Simulation summary

Within PBE, the neutral phosphorus vacancy (VP) in Al₂PSb (space group P4̄m2) (32-atom supercell) (remark: doubtful) is found to have a total spin moment ms of the cell of 0.215 Bohr magnetons and a largest local spin magnetic moment μ_spin of 0.008 Bohr magnetons.
Within HSE06, a sulfur atom occupying a chlorine lattice site (SCl) in cesium hafnium chloride Cs₂HfCl₆ (space group Fm3̄m) (1 out of 24) is found to have a total spin moment ms of the cell of 1 Bohr magnetons and a largest local spin magnetic moment μ_spin of 0.507 Bohr magnetons.
Within HSE03, a neutral Ti vacancy in TiSi2C3 (space group I-4m2) (54-atom cell) (remark: doubtful) is found to have a total spin moment ms of the cell of 0.250 Bohr magnetons and a largest local spin magnetic moment μ_spin of 0.032 Bohr magnetons.
Li substituting for Mg in MgZnO2 (space group R3m) (under +0.8% of biaxial strain in the (0001) plane ({111} on the underlying cubic axes), 25% Li) was studied in LDA (remark: doubtful: the moment doesn't fit the electron count, so bands are partly filled on this k-mesh), where its total spin moment ms of the cell equals 0.642 Bohr magnetons and its largest local spin magnetic moment μ_spin equals 0.116 Bohr magnetons.